Calculated properties

C6H6Se4 (P21) by rVV10 -> electron band mass 2.26 mₑ
Cs2GaH4F (P4/mmm) by r2SCAN -> electron band mass 0.48 mₑ
Ba2SnTe3 (C2/c) by optB86b-vdW (remark: doubtful) -> electron band mass 0.29 mₑ
Al4GaP5 (I-4) by PBEsol (remark: doubtful) -> electron band mass 0.32 mₑ
Si2H4O2SSe (Pc), at 1 GPa by rVV10 -> electron band mass 0.84 mₑ
alpha-B2O3 (P3121) by GLLB-SC (remark: doubtful: the k-points may have missed a band edge, or a crossing of bands) -> electron band mass 1.78 mₑ
CaZrWO6 (P312) by r2SCAN -> electron band mass 2.46 mₑ
chalcopyrite-type zinc silicon phosphide, -0.8% biaxial strain in the (001) plane by LDA (remark: doubtful) -> electron band mass 0.34 mₑ; vs observed: unstrained ZnSiP2 (I-42d): electron mass = 0.11 m_e (300 K, Hall effect)
BaCaHf2O6 (Pmm2) by PBEsol -> electron band mass 0.62 mₑ
C16H22Br6F2P2Sn (P-1) by HSE06+D3(BJ) -> electron band mass 1.52 mₑ
C16H12N2O8PtS4 (P-1), at 6 GPa by r2SCAN+D3(BJ) -> electron band mass 1.03 mₑ
BaAl2ZrO6 (P4/mmm) by r2SCAN -> electron band mass 0.65 mₑ
lanthanum oxybromide (P4/nmm) by TASK -> electron band mass 0.94 mₑ
Zn4GaAlO7 (P63/mmc) by LDA -> electron band mass 0.25 mₑ
hafnon (hafnium silicate), -1% uniaxial strain along [001] by AM05 (remark: doubtful) -> electron band mass 2.93 mₑ
Ba2Sr2TiGeS8 (Pm) by PBEsol -> electron band mass 1.22 mₑ
In4Al2P3As3 (P3m1) by HSE06 -> electron band mass 0.09 mₑ
ZrTi3O8 (Pm) by WC -> electron band mass 3.84 mₑ
B7N4P3 (I-4m2), +3% uniaxial strain along [100] by r2SCAN -> electron band mass 0.36 mₑ
CsPbInBr5Cl (P1), at 1.5 GPa by HSE06 -> electron band mass 0.63 mₑ
Hg3Zn3Se5Te (P3m1) by TASK -> electron band mass 0.09 mₑ
CsFeF6 (R-3m) by r2SCAN (remark: doubtful: two programs disagree under PBEsol) -> electron band mass 6.16 mₑ
Rb3KZn2Pb2 (Pm), -2.25% biaxial strain in the (001) plane, other dimensions held by GLLB-SC -> electron band mass 0.63 mₑ
C5H13Cl3N2Cd (P21) by LDA -> electron band mass 1.22 mₑ